Crystal & Space group & Case & Method & Remark & Result & experiment \\
\hline
Ta$_{2}$TiAl$_{9}$ & Fmmm & - & MACE-MPA-0 (machine-learned potential) & - & lowest optical phonon at the zone centre (negative if imaginary) 88.12 cm⁻¹ & - \\
tetragonal lanthanum orthoniobate & - & -1.5% uniaxial strain along [001] & G0W0+BSE & doubtful & binding energy of the lowest direct exciton 0.897 eV; energy of the lowest bright exciton 5.731 eV; refractive index at 589 nm with excitons 2.112 & unstrained LaNbO4 (fergusonite, C2/c): refractive index 2.077 (single crystal, least principal value) \\
NiPtPb$_{2}$ & P-3m1 & - & PBEsol & without LO-TO splitting & highest zone-center phonon frequency 210 cm⁻¹ & - \\
K$_{2}$GaCoO$_{4}$ & Pm & - & LC-ωPBE & - & calculated band gap 9.31 eV & - \\
LaCuO & P4/nmm & - & HSE06 & - & density of states within about 0.2 eV of the Fermi level 0.181 states/eV per atom & - \\
Zr$_{3}$NbPd$_{8}$ & C2/m & - & BEEF-vdW & - & density of states within about 0.4 eV of the Fermi level 0.559 states/eV per atom & - \\
Co$_{2}$ZrGe$_{2}$ & I4/mmm & +1.6% biaxial strain in the (110) plane & r2SCAN & - & lattice constant a 3.806 Å; lattice constant c 10.14 Å; density 8.015 g/cm³; mean distance to the nearest neighbour 2.427 Å; shortest distance from Zr to its first shell of neighbours 2.931 Å; longest distance from Zr to its first shell of neighbours 3.170 Å & - \\
WC-type molybdenum monocarbide & - & +3% biaxial strain in the (10-10) plane, other dimensions held & WC & - & calculated band gap 0.00 eV & unstrained MoC (phase not stated): band gap 0 eV (a metal, no gap) \\
ZrRhPdAl & I-4m2 & - & PBEsol & - & elastic constant C13 163.4 GPa; elastic constant C33 243.3 GPa; elastic constant C44 62.39 GPa; Drude plasma energy (mean over directions) 2.046 eV; Drude plasma energy (in the basal plane) 1.821 eV; Drude plasma energy (along c) 2.435 eV & - \\
Li$_{2}$HgSnSeTe$_{3}$ & Cm & - & PBEsol & - & lowest optical phonon at the zone centre (negative if imaginary) 30.26 cm⁻¹ & - \\
Ta$_{2}$AgGa$_{5}$ & P4/mmm & on the lattice of Ta2AgAl5 & r2SCAN & - & mean distance to the nearest neighbour 2.751 Å; mean distance from the Ga site to its 12 nearest neighbours 2.856 Å & - \\
Lu$_{2}$C$_{3}$N$_{6}$ & C2/m & - & r2SCAN & - & shear modulus (Hill average) 51.34 GPa; Young's modulus (Hill average) 134.7 GPa; Poisson's ratio (Hill average) 0.312; longitudinal speed of sound in a polycrystal 5.662 km/s; transverse speed of sound in a polycrystal 2.958 km/s & - \\